Calculated properties

ordered Mg0.2Cd0.8Te (11-20) in R3m, film 9.2 angstroms in thickness / DFT-r2SCAN / specific surface energy: 0.29 J/m^2